Calculated properties

crystal	case	theory	remark	result
the reaction Ru(C2H5)Cp(CO)2* → Ru(cyclo[CCHCHCHCH])(C2H5)(CO)2* + H* on Ru(0001) precovered with 7.5 H per nm²	1.59 nm² cell	optB88-vdW//rev-vdW-DF2	the same calculation in rev-vdW-DF2 missed its lab check on clean surfaces' barriers	forward barrier E_a,fwd, referenced to the adsorbed reactant 0.31 eV; apparent activation energy relative to the gas-phase reactant -2.14 eV; coverage-induced shift of the transition-state energy from its clean-surface value, both relative to the gas phase 0.21 eV
elementary step MoO2F2* → MoO2F* + F* on B-covered Mo(110) with 23.2 preadsorbed B atoms per nm²	1.12 nm² surface supercell	rev-vdW-DF2	this method missed its lab check on clean surfaces' barriers	forward barrier E_a,fwd, referenced to the adsorbed reactant 0.25 eV; apparent activation energy relative to the gas-phase reactant -0.13 eV
HCOOH* → COOH* + H* on Rh(211)	-	optB88-vdW//rev-vdW-DF2	the same calculation in rev-vdW-DF2 missed its lab check	forward barrier E_a,fwd, referenced to the adsorbed reactant 0.23 eV; apparent activation energy relative to the gas-phase reactant -0.80 eV